compound  case  functional  remark  most negative segregation energy among the sites, from the most stable site in bulk Mo (negative = attractive) [eV]
O impurity at the bcc Mo Σ5 (310)[001] symmetric tilt GB  segregant areal density 1.27 nm^-2  RPBE  the same calculation in r2SCAN missed its lab check  -1.96